Computed values

clean Pd(111) surface, C atom (bonded to O and 2 C, and to Pd of the surface; C-O 1.34 Å, C-C 1.43 to 1.49 Å, C-surface Pd 2.23 Å) of intact adsorbed acetylacetone (enol), at a coverage of 0.95/nm² by RPBE ΔSCF on r²SCAN+rVV10 geometries (remark: not checked against measurements) → core-level C 1s binding-energy shift (relative to C bonded to O and 2 C in gaseous Hacac, 1.31, 1.38 and 1.49 Å from its heavy neighbours, after adding the adsorbate-free surface's work function) -1.82 eV
4H-SiC in P63mc, Al on Si's site next to B on Si's site, 4H polytype, charge 0, on the Si site with 4 C at 1.88 to 1.89 Å and the Si site with 4 C at 1.89 to 1.90 Å, atom: C with 1 B at 1.60 Å, 2 Si at 1.88 Å and 1 Al at 2.05 Å, 1.6 Å from the defect by r²SCAN ΔSCF (remark: such values missed their lab check; less sure, as charge may have moved towards the hole) → C 1s binding energy shift with respect to the corresponding site in the pristine bulk -0.48 eV, ΔEB(C 1s) relative to the perfect-crystal C site average -0.50 eV, final-state contribution to the C 1s core-level shift relative to the same site in the perfect crystal -0.43 eV
clean Ge(100)-p(2×2) with buckled dimers, C atom (bonded to 3 H and Si; one of 3 alike) of intact adsorbed SiHMe3, at a coverage of 0.78/nm² by PBEsol ΔSCF on r²SCAN+rVV10 geometries (remark: not checked against measurements) → core-level C 1s binding-energy shift (relative to C bonded to 3 H and Si in gaseous SiHMe3) -0.84 eV
bare zinc-blende ZnS(110), C atom (bonded to H, N and C; one of 2 alike) of intact adsorbed pyridine, at a coverage of 0.82/nm² by r²SCAN ΔSCF on r²SCAN+rVV10 geometries (remark: not checked against measurements; less sure, as electrons probably drifted into a level that the hole pulls down) → C 1s XPS binding-energy shift relative to C bonded to H, N and C in gaseous C5H5N 0.19 eV, final-state (screening) part of the C 1s shift (relative to C bonded to H, N and C in gaseous pyridine) -1.47 eV
HfO2(-111) (monoclinic, hydroxylated, 2.3 terminal OH nm⁻² + 2.3 bridging OH nm⁻²), C atom (bonded to 3 H and C; 1.6 Å above the adsorbate-free surface's top heavy atom) of intact adsorbed Hf(NEt2)4, at a coverage of 0.57/nm² by PBEsol ΔSCF on r²SCAN+rVV10 geometries (remark: not checked against measurements; at best metastable, as a reacted form is lower) → core-level C 1s binding-energy shift (relative to C bonded to 3 H and C in gaseous Hf(NEt2)4) -0.28 eV
α-cristobalite SiO2(101) with 2.4 OSiMe3 and 2.4 OH per nm², C atom (in a molecule with no bond to the surface; bonded to H and 2 C; one of 4 alike) of intact adsorbed benzotriazole, coverage 0.61 per nm² by r²SCAN ΔSCF on r²SCAN+rVV10 geometries (remark: not checked against measurements; one of several forms of this termination) → core-level C 1s binding-energy shift (relative to C bonded to H and 2 C in gaseous benzotriazole, a mean over 4 such atoms) -0.69 eV, initial-state part of the C 1s shift (relative to C bonded to H and 2 C in gaseous benzotriazole, a mean over 4 such atoms) 0.07 eV, final-state (screening) part of the C 1s shift (relative to C bonded to H and 2 C in gaseous benzotriazole, a mean over 4 such atoms) -0.76 eV
bare monoclinic ZrO2(-111), C atom (bonded to 3 H and Ga; one of 2 alike) of intact adsorbed GaMe3, coverage 0.75 per nm² by HSE06 ΔSCF on r²SCAN+rVV10 geometries (remark: not checked against measurements) → C 1s core-level shift relative to C bonded to 3 H and Ga in gas-phase GaMe3 -1.02 eV
clean W(110) surface, C atom (bonded to H and 2 C, and to 2 W of the surface) of intact adsorbed benzaldehyde, at a coverage of 0.88/nm² by RPBE ΔSCF on r²SCAN+rVV10 geometries (remark: not checked against measurements) → core-level C 1s binding-energy shift (relative to C bonded to H and 2 C in gaseous benzaldehyde, 1.39 and 1.39 Å from its heavy neighbours, after adding the adsorbate-free surface's work function) -1.32 eV
bare AlN(10-10), C atom (bonded to 2 H and C, and to Al of the surface) of intact adsorbed AlEt3, coverage 1.08 per nm² by r²SCAN ΔSCF on r²SCAN+rVV10 geometries (remark: not checked against measurements; partly dissociated, with a bond stretched by over 18%; at best metastable, as a reacted form is lower) → C 1s core-level shift vs. C bonded to 2 H, C and Al in gas-phase Al(C2H5)3 -0.12 eV, initial-state contribution to the C 1s core-level shift relative to C bonded to 2 H, C and Al in gaseous AlEt3 1.22 eV, final-state part of the C 1s CLS vs. C bonded to 2 H, C and Al in gas-phase triethylaluminum -1.34 eV
bare, unpassivated (100) MgO, C atom (bonded to 3 H and C; one of 4 alike) of intact adsorbed Si(OEt)4, at a coverage of 0.71/nm² by r²SCAN ΔSCF on r²SCAN+rVV10 geometries (remark: not checked against measurements) → C 1s BE shift relative to C bonded to 3 H and C in isolated gas-phase Si(OEt)4 -0.77 eV, initial-state part of the C 1s shift (relative to C bonded to 3 H and C in gaseous Si(OEt)4) 0.11 eV, final-state (screening) part of the C 1s shift (relative to C bonded to 3 H and C in gaseous Si(OEt)4) -0.88 eV
bare, unpassivated (110) NiAl, C atom (in a molecule with no bond to the surface; bonded to 3 H and N; C-N 1.45 Å; one of 2 alike) of intact adsorbed Ta(NMe2)5, at a coverage of 1.08/nm² by PBEsol ΔSCF on r²SCAN+rVV10 geometries (remark: not checked against measurements; the hole is probably overscreened in this small cell; a charge-transfer final state, so the main line may lie higher) → C 1s binding energy plus the adsorbate-free surface's work function, minus the 1s binding energy of C bonded to 3 H and N in gas-phase Ta(NMe2)5 0.60 eV
bare Si(100), with buckled dimers (p(2×2)), C atom (in C6H7; bonded to H and 2 C; one of 4 alike) of reacted Pt(MeCp)Me3 (split into C8H13Pt (on Si) and CH3 (on Si)), coverage 0.85 per nm² by r²SCAN ΔSCF on r²SCAN+rVV10 geometries (remark: not checked against measurements; other products may be lower; less sure, as electrons probably drifted into a level that the hole pulls down) → core-level C 1s binding-energy shift (relative to C bonded to H, 2 C and Pt in gaseous Pt(MeCp)Me3, a mean over 4 such atoms) -0.76 eV, final-state (screening) part of the C 1s shift (relative to C bonded to H, 2 C and Pt in gaseous Pt(MeCp)Me3, a mean over 4 such atoms) -1.65 eV
hexagonal BN, (O_N–C_N) defect complex, at the measured lattice, charge 0, atom: C with 3 B at 1.43 to 1.48 Å, part of the defect by PBEsol ΔSCF on r²SCAN geometries (remark: such values missed their lab check) → C 1s XPS chemical shift vs. C on the N site (q = -1) 1.32 eV
clean Co(0001) surface, C atom (bonded to 3 H and N; one of 2 alike) of intact adsorbed HNMe2, at a coverage of 1.19/nm² by RPBE ΔSCF on r²SCAN+rVV10 geometries (remark: not checked against measurements) → core-level C 1s binding-energy shift (relative to C bonded to 3 H and N in gaseous HNMe2, after adding the adsorbate-free surface's work function) -0.86 eV
bare bixbyite Y2O3(111), C atom (in C5HF6O2; bonded to H and 2 C) of reacted hexafluoroacetylacetone (enol) (split into C5HF6O2 (on Y) and H (on O)), coverage 0.52 per nm² by HSE06 ΔSCF on r²SCAN+rVV10 geometries (remark: not checked against measurements; other products may be lower; less sure, as electrons probably drifted into a level that the hole pulls down) → ΔBE(C 1s) vs. C bonded to H and 2 C in Hhfac(g) -1.39 eV
hydroxylated β-Ga2O3(010), with 5.8 terminal OH and 5.8 bridging OH per nm², C atom (in C2H6GaO; bonded to 3 H and C) of the adsorbed product of the step O-GaEt2* + H2O → O-GaEt(OH)* + C2H6 (earlier: GaEt3 binds at O-H and loses Et as C2H6), coverage 0.73 per nm² by HSE06 ΔSCF on r²SCAN+rVV10 geometries (remark: not checked against measurements; the product may have lower forms) → C 1s core-level shift with respect to C bound to 3 H and one C in gas-phase triethylgallium -0.27 eV